First-principles data

[r²SCAN] monoclinic hafnium oxide, pair made of a vacant oxygen site and substitutional tin on the hafnium site, on O bonded to 3 Hf at 2.08 Å on average, magnetization 0 μB per cell at charge 0 and 1 μB per cell at charge -1 (remark: such energies were too low in their lab check): E_abs for electron photoemission to the conduction band from q = -1 (vertical) = 1.54 eV